ScInO3 [P63/mmc], -1% (0001) biaxial strain by WC → calculated E_gap 2.43 eV
Y2Zr2O7 [Fd-3m], -2.4% biaxial strain in the (001) plane by PBE0@PBE → calculated E_gap 5.18 eV
Ga4Te2SeS [P3m1], P3m1 order with 0% unlike pairs by HSEsol → calculated E_gap 1.09 eV
Sn2Ge2SSe3 [Pm], [001]–[100] shear strain: +1.5% by B3LYP → calculated E_gap 1.78 eV